Computed values

transition-state theory on rev-vdW-DF2//r²SCAN+rVV10 (no better than guessing on published processes) predicts that the initial uptake of (2,4-dimethylpentadienyl)(ethylcyclopentadienyl)ruthenium after the inhibitor ethanol (100 Pa; a layer with a one-molecule gap in each cell wherever it stays) on adsorbate-free TiN(100) versus a-Si3N4 with coverages of 4.3 NH2 nm⁻² and 4.3 NH nm⁻² (precursor pressure of 10 Pa) (remark: this method missed its lab check on sticking probabilities; first steps on ideal surfaces, not a film's selectivity; one patch of a glass that a learned potential made; the limits are for a further step that takes 1 s or no time; the slab has a lower form; this approach missed its lab check on selectivity; uptake on Si3N4 is rough; uptake on TiN(100) is rough) has a lower bound on log₁₀(r_TiN(100)/r_Si3N4) at 150 °C of -42.6 and an upper limit of log10 of the uptake rate on TiN(100) over that on Si3N4 at 150 °C of -35.4.